Simulation summary

MnS (P63/mmc), -1.6% uniaxial strain along [11-20]
functional: GGA-PBE
net magnetic moment μ: 0.0 μB per atom

tetragonal NiRuFe₂ (P4/mmm, tetragonal), constrained to the Fe₂CoNi lattice
functional: GGA-PBE
remark: doubtful
spin polarization P close to the Fermi level: -33.95 %

β1-ZnNi, uniaxial strain ∥ [100]: +1.5%
functional: GGA-PBEsol
density of states within about 0.2 eV of the Fermi energy: 0.304 states/eV per atom
strain energy E_s: 0.811 meV/atom
uniaxial stress (+ tensile, − compressive): 1.620 GPa

ordered InSe₀.₅S₀.₅, ultrathin sheet
functional: r²SCAN
harmonic mean of the directional hole effective masses: 3.734 m_0

trigonal ordered Mg₀.₅Zn₀.₅Se (P3m1, trigonal), +0.8% biaxial strain parallel to (0001)
functional: PET-MAD-S 1.6 (machine-learned potential)
lowest optical phonon frequency at Γ (imaginary shown as negative): 57.20 cm⁻¹

orthorhombic Co₃Fe (Pmm2, orthorhombic), -1% biaxial strain parallel to (010)
functional: SevenNet-l3i5 (machine-learned potential)
cell volume per atom: 11 Å^3/atom

orthorhombic ordered Ge₀.₅Sn₀.₅O₂ (Cmmm, orthorhombic)
functional: HSE
calculated bandgap: 2.4 eV

orthorhombic Ti₂LuCsO₆ (Amm2, orthorhombic), pressurized to 1.5 GPa
functional: revTPSS
cell volume per atom: 12 Å^3/atom

Al2AsSb (R3m)
functional: GGA-PBEsol
D_calc: 3.994 g/cm3
mean NN distance: 2.529 angstrom
lattice parameter a: 4.189 angstrom
length of lattice vector c: 41.14 angstrom
average Al-site bond length (4 nearest neighbors): 2.569 angstrom

Na2VGeO5 (P4/nmm)
functional: PBE+U
largest single-site spin moment (m_max): 1.040 Bohr magnetons

rhombohedral GaInNAs (R3m, rhombohedral)
functional: GGA-PBE
lowest optical phonon frequency at Γ (imaginary shown as negative): 69.65 cm⁻¹

rhombohedral YSc₂LaO₆ (R32, rhombohedral)
functional: GGA-PBE
D_calc: 5.218 g/cm3
mean NN distance: 2.136 angstrom
lattice parameter a: 5.733 angstrom
length of lattice vector c: 13.88 angstrom
average Y-site bond length (3 nearest neighbors): 2.207 angstrom

trigonal Zn₃S₂Se (P3m1, trigonal), P3m1-ordered, unlike-pair fraction 33%
functional: PBEsol+D3(BJ)
ΔH_f: -0.8 eV per atom

orthorhombic ordered SnS₀.₅Se₀.₅ (Pmn2₁, orthorhombic), pressurized to 4 GPa
functional: DFT-LDA
lowest optical phonon frequency at Γ (imaginary shown as negative): 39.28 cm⁻¹

NiSe (P4/nmm)
functional: r2SCAN+rVV10
ΔH_f: -0.2 eV per atom
measured: NiSe (phase not stated): formation enthalpy -14.7 kcal/mol (precipitated)

InGa4ScN6 (P3m1)
functional: GGA-PBEsol
harmonic mean of the directional hole effective masses: 0.643 m_0